| crystal | symmetry | case | experimental value | method | remark | result |
|---|---|---|---|---|---|---|
| tetragonal Ca2TeF2 | #139 | - | - | r²SCAN | - | wavenumber of the most intense infrared band 254 1/cm; integrated IR intensity (strongest peak) 906 km/mol; total intensity of the IR-active modes 1832 km/mol; maximum polar LO phonon wavenumber 419 1/cm |
| monoclinic CdGeAsP | #9 | - | - | r²SCAN | signs depend on the cell's orientation | piezoelectric strain coefficient d31 1.5 pC/N; piezoelectric strain coefficient d32 -1.5 pC/N; piezoelectric strain coefficient d33 0.0 pC/N; piezoelectric strain coefficient d35 0.1 pC/N |
| orthorhombic MgBeO2 | #33 | T/K = 300 | - | r²SCAN | - | lattice thermal conductivity along the a axis within a single 100 nm grain 13 W m⁻¹ K⁻¹; b-axis lattice thermal conductivity of a single 100 nm grain 14 W m⁻¹ K⁻¹; κL ∥ c (within one 100 nm grain) 15 W m⁻¹ K⁻¹ |
| monoclinic Ba2NdRuO6 | #12 | - | - | r²SCAN | - | high-frequency edge of the phonon DOS 763 1/cm; phonon band centre 279 1/cm; Debye temperature from the mean lattice vibrational frequency 534 K; largest gap in the phonon spectrum 88 1/cm; vibrational zero-point energy 51.8 meV per atom; specific heat cv at 298 K 0.337 J/(g K) |
| tetragonal SrTiO3 | I4/mcm | - | SrTiO3 (Pm-3m): electronic permittivity 6.1 (from refractive index squared); SrTiO3 (cubic, Pm-3m): refractive index 2.41 (298 K); SrTiO3 (phase not stated): size of the birefringence 0.001 (single crystal, 99% 18O-substituted, ferroelectric, approximate low-temperature maximum, zero field, rotating analyzer) | HSE | - | high-frequency dielectric constant ε∞ 5.08; refractive index 2.25; birefringence magnitude 0.003; reflectivity below the band gap 0.149; electronic polarizability volume 8.20 Å³ per formula unit |
| BaSrAg2P2 | P-3m1 | - | - | r²SCAN with spin–orbit coupling | The undoped crystal's own electrons and holes change the coefficient by 10 μV/K or more up to 10¹⁹ per cm³ at 600 K and up to 10¹⁹ at 900 K, and the second set's often at heavier doping and lower temperature too. Those values hang on the gap, and on giving electrons and holes the same relaxation time. r2SCAN usually makes a gap too narrow. HSE06 gives these bands a gap of 0.72 eV | intrinsic thermopower at 300 K with a scattering rate proportional to the density of states 625 μV K⁻¹; intrinsic thermopower at 600 K with a scattering rate proportional to the density of states 333 μV K⁻¹; intrinsic thermopower at 900 K with a scattering rate proportional to the density of states 236 μV K⁻¹ |
| C2H5KN3O3PS2 | P-1 | - | - | HSE | - | high-frequency dielectric constant ε∞ 2.82; refractive index 1.68; birefringence magnitude 0.119; reflectivity below the band gap 0.064; electronic polarizability volume 19.7 Å³ per formula unit |
| monoclinic Sr3Zn2P4 | #12 | - | - | r²SCAN | - | mean vibrational wavenumber of the Sr sublattice 116 1/cm; mean vibrational wavenumber of the Zn sublattice 135 1/cm; mean vibrational wavenumber of the P sublattice 232 1/cm |